Computed values

* intermetallic Mn2Co2PtNi3 (C2/m): DFT-PBEsol (remark: not the ground state) DOS near EF (about ±0.4 eV) 1.355 states/eV per atom, highest spin magnetic moment among all atomic sites 3.103 μ_B
* Sr2Cu2O5 (Pbam), -1% uniaxial strain along [001]: DFT-PBEsol DOS near EF (about ±0.4 eV) 0.517 states/eV per atom, ΔE vs. the undeformed cell 0.485 meV atom⁻¹, applied uniaxial stress (σ > 0 for tension) -1.621 GPa
* Sc5Hf3C8 (scandium hafnium carbide) (R-3m), keeping the Sc5Hf3N8 lattice: r²SCAN+rVV10 DOS near EF (about ±0.4 eV) 0.470 states/eV per atom
* Ca7Bi3O2 (calcium bismuth oxide) (I4/mmm), (001) in-plane biaxial strain of +2.4%, no out-of-plane cell relaxation: DFT-PBEsol DOS near EF (about ±0.4 eV) 0.464 states/eV per atom, ΔE vs. the undeformed cell 10.09 meV atom⁻¹, average in-plane stress (σxx + σyy)/2 (tensile > 0) 2.567 GPa
* ZrMo2SnS8 (zirconium molybdenum tin sulfide) (P2/m), P = 4 GPa: GFN1-xTB (tight binding) DOS near EF (about ±0.4 eV) 0.426 states/eV per atom
* intermetallic Ru4CoPtAl6 (P4/mmm), -0.5% biaxial strain parallel to (001): DFT (r2SCAN) DOS near EF (about ±0.4 eV) 0.548 states/eV per atom, ΔE vs. the undeformed cell 0.796 meV atom⁻¹, average in-plane stress (σxx + σyy)/2 (tensile > 0) -1.871 GPa
* MnGeSe4 (P2/m), spins ferromagnetic: r²SCAN+rVV10 DOS near EF (about ±0.4 eV) 0.309 states/eV per atom, near-EF spin polarization 17.11 %, highest spin magnetic moment among all atomic sites 3.162 μ_B
* intermetallic MnNi10 (C2/m), under uniaxial strain of +1.2% in the [010] direction: vdW-DF2 DOS near EF (about ±0.4 eV) 1.464 states/eV per atom, near-EF spin polarization -30.54 %, highest spin magnetic moment among all atomic sites 2.930 μ_B
* MgCrIn4Se8 (magnesium chromium indium selenide) (R3m): DFT (r2SCAN) DOS near EF (about ±0.4 eV) 0.187 states/eV per atom, near-EF spin polarization 51.92 %, highest spin magnetic moment among all atomic sites 3.522 μ_B
* VSnSe3Te (C2/m), on the lattice of VPtSe3Te: rev-vdW-DF2 DOS near EF (about ±0.4 eV) 0.632 states/eV per atom, near-EF spin polarization 25.90 %, highest spin magnetic moment among all atomic sites 0.804 μ_B
* diyttrium tricarbide (Y2C3) (I-43d), P = 16 GPa: revTPSS DOS near EF (about ±0.4 eV) 0.331 states/eV per atom
* intermetallic Fe7Pt2Pd5 (P4/mmm): TASK DOS near EF (about ±0.4 eV) 0.596 states/eV per atom, near-EF spin polarization -61.39 %, highest spin magnetic moment among all atomic sites 3.331 μ_B